The (001) surface of UB12 (Fm-3m) (7.4 Å film) was studied in HSE, where its work function equals 5.28 eV. Measurements on UB12 (Fm-3m) find a work function of 2.89 eV (thermionic emission).
Within HSE, a (010)-oriented film of Hf2CuGe (slab thickness of about 8 Å, indexed in the ordered cell, Cu atoms nearest the surface replaced with Zn) is found to have a work function of 4.18 eV.
Within r²SCAN, the (100) surface plane of SrAgCu (I-4m2) (4.3 Å thick film) is found to have a work function of 3.25 eV.
Within AM05, a (100) film of Y2RhSi2 (about 13 Å thick (on the ordered crystal's own axes), with Lu for the outermost Y) is found to have a work function of 3.26 eV.
The (100) surface plane of BaRhIrSn2 (I-4m2) (6.7 Å thick film) was studied in DFT-LDA, where its work function equals 3.77 eV.
Within BLYP, the (110) surface plane of La4YCu5 (P4/mmm) (5.0 Å thick film) is found to have a work function of 1.51 eV.
Within r²SCAN, the (001) surface of Au5Ag2 (C2/c) (14.9 Å film) is found to have a work function of 4.68 eV.
The (001) surface plane of Ag4SnSe5 (I4/m) (5.5 Å thick film) was studied in HSE, where its work function equals 5.89 eV.
Within BLYP, the (11-20) surface of SrPdP (P-6m2) (6.1 Å film) is found to have a work function of 2.65 eV.
A (100) film of CaMg2Cu4 (about 8 Å thick (on the ordered crystal's own axes)) was studied in HSE, where its work function equals 3.83 eV.
The (101) surface plane of ordered Hf0.8Ti0.2Zn (P4/mmm) (9.5 Å thick film) was studied in r²SCAN, where its work function equals 4.01 eV.
The (110) surface plane of SrGaN (P4/nmm) (10.7 Å thick film) was studied in HSE, where its work function equals 2.88 eV.
The (110) surface plane of Ti4WRu3 (P4/mmm) (10.8 Å thick film) was studied in HSE, where its work function equals 4.57 eV.
Within DFT-LDA, the (110) surface of L10 CoNi (P4/mmm) (8.6 Å film) is found to have a work function of 5.15 eV.
Within MS1, the (110) surface plane of Ti2Pd2InBi (I-42d) (6.6 Å thick film) is found to have a work function of 4.05 eV.
Within GGA-PBEsol, the (100) surface plane of WTi3C4 (I4/mmm) (6.4 Å thick film) is found to have a work function of 3.87 eV.
A (110)-oriented film of CrIr4 (film thickness ~8 Å, {210}-oriented with respect to the parent cubic axes, Au in place of the outermost Ir) was studied in HSE (remark: doubtful), where its work function equals 4.95 eV.
Within GGA-PBEsol, the (10-10) surface of Pt5Al (P-62m) (4.1 Å film) is found to have a work function of 5.41 eV.
Within HSE, the (101) surface plane of La2NiAl4Ge2 (I4/mmm) (8.3 Å thick film) is found to have a work function of 3.43 eV.
Within rev-vdW-DF2, the (001) surface plane of VMo2 (I4/mmm) (18.4 Å thick film) is found to have a work function of 4.28 eV.
The (100) surface of FeNi5Ga2 (I4/mmm) (7.3 Å film) was studied in GGA-PBEsol, where its work function equals 4.76 eV.
A (100) film of LaRhPdP2 (about 8 Å thick (on the ordered crystal's own axes), with Y for the outermost La) was studied in PBEsol+SOC, where its work function equals 4.42 eV.
Within GGA-PBEsol, the (100) surface plane of SrPdRuGe2 (I-4m2) (6.3 Å thick film) is found to have a work function of 3.92 eV.
A (001) film of TiPdP (about 11 Å thick (on the ordered crystal's own axes), with V for the outermost Ti) was studied in GGA-PBEsol, where its work function equals 4.34 eV.